Simulation summary

Task: estimate the r2SCAN with HSE06 band edges result for Hf substituting for Y (HfY) in orthorhombic yttrium fluoride (space group Pnma).
Answer: (2−/3−) CTL above the VBM 9.88 eV

Task: estimate the r2SCAN with HSE06 band edges result for Nb substituting for Zr (NbZr) in monoclinic zirconia.
Answer: (+/0) CTL above the VBM 3.92 eV, (+/0) CTL below the CBM 1.28 eV and (0/−) CTL below the CBM 0.80 eV